Simulation summary

Crystal	Symmetry	System	Functional	Remark	Result
Pt2Si	I4/mmm	-	RPBE on rescaled r2SCAN geometries	not checked against measurements	bulk ballistic conductance per area at 300 K (along [1-1-1]) 0.784 ×10¹⁵ S/m²
gaseous Co(MeCp)(chd)	-	name: (1,3-cyclohexadiene)(methylcyclopentadienyl)cobalt	binary-encounter-Bethe (BEB) theory on G0W0 levels//ωB97X-D3(BJ)	not checked against measurements	electron-impact ionization rate coefficient (Maxwellian electrons, kT = 2 eV) 1.7e-15 m³/s; electron-impact ionization rate coefficient (Maxwellian electrons, kT = 3 eV) 1e-14 m³/s; electron-impact ionization rate coefficient (Maxwellian electrons, kT = 5 eV) 5.4e-14 m³/s; electron-impact ionization rate coefficient (Maxwellian electrons, kT = 10 eV) 2.5e-13 m³/s
the reaction SiF2I2* → SiF2I* + I* on Si-terminated hexagonal MoSi2(10-11)	-	-	harmonic transition-state theory on RPBE//rev-vdW-DF2	-	log10 of the reaction probability per collision from the gas (300 °C) -11.9
Ti diffusing along the Σ7 (321) grain boundary with symmetric tilt about [-111] in face-centred cubic Ir	-	-	PBEsol	the same calculation in r2SCAN missed its lab check	activation energy including any defect formation (along [-111]) 2.88 eV; activation energy including any defect formation (along [1-45]) 3.03 eV; activation energy in the easiest direction minus the bulk's -1.91 eV; activation energy in the easiest direction minus the bulk's, plus the segregation energy -1.95 eV
MgO	Fm-3m	Ga on Mg's site next to interstitial H, in its lowest form at each charge	HSE06	not checked against measurements	transition level above valence band (0/-2) 6.24 eV; pressure coefficient of the transition level's height above the valence band (0/-2) 45 meV/GPa; pressure coefficient of the transition level's depth below the conduction band (0/-2) 19 meV/GPa
interstitial Ag in a-C:H (36 at.% H)	-	average of the lowest-energy sites of the cells	r2SCAN	not checked against measurements; the glass is a bond-switching model; charge or spin leaves the guest in some cells	transition level above valence band (+1/0) 1.00 eV; transition level above valence band (0/-1) 2.04 eV
amorphous indium gallium zinc oxide with an atomic ratio of In:Ga:Zn = 2:3:1	-	hydroxyl's O at an O vacancy holding two H (charge +2)	r2SCAN ΔSCF	a learned potential made the glass; without the cell's charged background, about 0.2 eV higher per unit of positive charge; some sites include a lasting rearrangement of the glass	core-level O 1s binding-energy shift (relative to its element's mean in the defect-free film, mean over 8 sites) 1.54 eV; core-level O 1s binding-energy shift (relative to its element's mean in the defect-free film, lowest of 8 sites) 1.33 eV; core-level O 1s binding-energy shift (relative to its element's mean in the defect-free film, highest of 8 sites) 2.36 eV
initially clean Al(111) surface with Cl at a coverage of 10.9 × 10¹⁴ cm⁻²	-	recoil ejection of AlCl from the surface, kick along the outward normal to the group fragment of 1 Al and 1 Cl as a whole with ligands that it shared with its neighbours, which has 7 Al-Al and 1 Cl-Al bonds to the surface and whose Al lies 5.66 Å below the highest atom, 0.83 nm² cell at 0 K, one trajectory after a recoil of 3.125 eV	r2SCAN molecular dynamics	-	rise of the fragment of 1 Al and 1 Cl (at 192.46 fs) 3.51 Å; rise of the fragment of 1 Al and 1 Cl (at 254.79 fs) 4.02 Å; rise of the fragment of 1 Al and 1 Cl (at 317.13 fs) 4.53 Å; rise of the fragment of 1 Al and 1 Cl (at 367.77 fs) 5.01 Å; rise of the fragment of 1 Al and 1 Cl (at 418.42 fs) 5.51 Å; rise of the fragment of 1 Al and 1 Cl (at 472.96 fs) 6.03 Å
isolated Au atom adsorbed on 1L-MoS2 at +1.5% biaxial strain	-	-	transition-state theory on rev-vdW-DF2	the same calculation in r2SCAN+rVV10 missed its lab check on barriers; the prefactor is assumed, and may be tenfold off; only a scale, as the barrier is under 3 kT	rate per path of hopping in the easiest direction (25 °C) 1.1e+12 s⁻¹; rate per path of hopping in the easiest direction (100 °C) 1.9e+12 s⁻¹; rate per path of hopping in the easiest direction (250 °C) 4e+12 s⁻¹; rate per path of hopping in the easiest direction (400 °C) 6.5e+12 s⁻¹
ZrC	Fm-3m	Ag migration by the vacancy mechanism, on Zr's site, paired with a vacancy of Zr	RPBE on r2SCAN geometries	the same calculation in r2SCAN missed its lab check; a lower resting form isn't counted; an upper bound; a lower path may be missing	activation energy of diffusion at a fixed vacancy concentration 1.00 eV
hydroxylated (101) face of α-cristobalite SiO2 with 4.9 OH nm⁻² present as single silanols	-	band of the rock of CH3 bonded to N (mixed with the antisymmetric deformation of CH3 bonded to N; Si-N stretch of N bonded to two C and Si; the highest in wavenumber of 4 such; one mode per cell) at the reacting site after the step O-H* + SiMe2(NMe2)2 → O-SiMe(NMe2)2* + CH4, supercell cross-section 1.6 nm²	rev-vdW-DF2	not checked against measurements; the product may have lower forms	infrared intensity (per cell, field normal to the surface) 16 km/mol
substitutional Ti on the Ni site at the Σ5(210)[001] symmetric tilt grain boundary of CsCl-type NiAl	-	with 1.36 solute atoms per square nanometre	RPBE	not checked against measurements	segregation energy from the same sort of site in bulk NiAl (negative if bound) (most stable site) -0.92 eV
reaction Mo(acac)3(g) + 5/4 CH3CH2OH(g) → Mo(s) + 7/2 CH3CCC(CH3)O(g) + 15/4 H2O(g)	-	acac: acetylacetonate	ωB97M(2) with measured sublimation enthalpies	the same calculation in ωB97M-V missed its lab check	reaction enthalpy at 298 K 7.40 eV
bare Ru(0001) surface	-	gain peak (mostly the C-H stretch of CH3 bonded to N; the 2nd highest in wavenumber of 4 such) in the infrared difference spectrum (after less before, reacting groups only, field normal to the surface, 20 cm-1 line width) of the step Ta(NMe2)5 → Ta(NMe2)4* + NMe2*, supercell cross-section 1.0 nm²	r2SCAN+rVV10	such values missed their lab check in r2SCAN+rVV10; the product may have lower forms	harmonic wavenumber 3020 cm-1
monoclinic Ga2O3	-	W-on-Ga substitution (WGa), charge 0, spin 3/2, on the Ga site with 6 O at a mean 2.00 Å, about Cs symmetry, nucleus: W with 6 O at 2.07 to 2.14 Å, part of the defect and with the most spin	r2SCAN on HSE06 geometries	transition-metal guests' couplings missed their lab check; the orbital term is left out, and may be large; the isotropic part lacks core polarization; in a test radical the isotropic part was over 25% off the all-electron value	axial ¹⁸³W hyperfine coupling b (A∥ = a + 2b) 0.92 MHz
h-BN	-	vacancy-Mg pair (VN–MgB), at the measured lattice, charge -1, spin 1/2, about Cs symmetry, nucleus: N with 3 B at 1.44 to 1.45 Å, 3.28 Å from the atom with the most spin, mean of 2 alike	HSE06	-	isotropic ¹⁴N hyperfine coupling a 1.65 MHz; axial ¹⁴N hyperfine coupling b (A∥ = a + 2b) 0.41 MHz; quadrupole coupling eQVzz/h of ¹⁴N -0.14 MHz; field-gradient asymmetry η 0.13; net spin on the atom (in its Voronoi cell) 0.009 electrons; net s spin on the atom (in its PAW sphere) 0.001 electrons
Mg on Ga's site with added H near the interface of Si3N4 on the polar faces of Al0.25Ga0.75N	-	depth 3.1 Å in Al0.25Ga0.75N from interface 1 between metal-polar (0001) Al0.25Ga0.75N and Si3N4	HISS	one site in one model; its depth differs with its charge; not checked against measurements	passivation reaction energy (negative if exothermic) exchanging atoms with H2 molecules (Fermi level at mid-gap of Al0.25Ga0.75N) -1.46 eV
tetragonal SrTiO3(001) in a reconstructed, hydroxylated SrO-terminated form with OH shared between two Sr and lattice OH, after adsorption of 6.6 HCl nm⁻²	-	1.21 nm^2 surface supercell	r2SCAN+rVV10	a rebuilt layer, which a real surface needn't reach	shift of the vacuum level from the unmodified surface (against the potential deep in the slab) 2.10 eV
4-layer InSe with AbbA BccB CbbC AccA stacking	-	stacking listed bottom to top, anions in uppercase	rev-vdW-DF2	not checked against measurements; sensitive to the choice of valence shells	interlayer binding energy (per interface) 15.75 meV/Å²
gaseous B2Br4	-	name: diboron tetrabromide	G0W0@ωB97X-D3(BJ)//ωB97X-D3(BJ)	-	binding energy of occupied level 7 (counted from the highest, with levels of like energy grouped) 15.8 eV; binding energy of occupied level 8 (counted from the highest, with levels of like energy grouped) 17.9 eV
surface reaction Zn(C2H5)2(ads) + WCl6(ads) → Zn(C2H5)2Cl(ads) + WCl5(ads) on W(110)	-	-	r2SCAN+rVV10//rev-vdW-DF2	the same calculation in rev-vdW-DF2 missed its lab check; only an estimate, as no saddle converged	activation barrier from the separately adsorbed reactants 0.73 eV
ζ-Nb2O5	-	vanadium-on-Nb substitution	HSE06	a further charge may be stable; this method missed its lab check	lowest stable charge -2 e
amorphous indium gallium zinc oxide with an atomic ratio of In:Ga:Zn = 2:1:3	-	In atom (with a share of the trapped electrons; neighbours O at 2.05, 2.20, 2.39 and 2.41 Å; nearest metal In at 2.88 Å; 1.31 Å from the defect) at an O vacancy (charge 0; the missing O was bonded to 2 In and 2 Zn; nearest metals In at 1.3 Å, Zn at 2.1 Å, In at 2.4 Å, Zn at 3.1 Å and Zn at 3.1 Å)	LAK ΔSCF on r2SCAN geometries	not checked against measurements; a learned potential made the glass	core-level In 3d binding-energy shift (relative to its element's mean in the defect-free film) -0.29 eV
amorphous ternary oxide containing indium and zinc in a mole ratio of 1 to 1	-	In atom (bonded to 6 O; 2.92 Å from the defect) at interstitial H (charge -1; as H on metal; nearest metals Zn at 1.6 Å, Zn at 1.6 Å, In at 2.9 Å, In at 2.9 Å and In at 3.2 Å)	r2SCAN	not checked against measurements; a learned potential made the glass; usually not the lowest form at this charge; includes a lasting rearrangement of the glass; without the cell's charged background, about 0.2 eV higher per unit of positive charge; with the core hole its sign may differ	initial-state In 1s binding-energy shift (relative to its element's mean in the defect-free film) 0.16 eV; initial-state In 1s binding-energy shift (relative to the same atom without the defect) -0.06 eV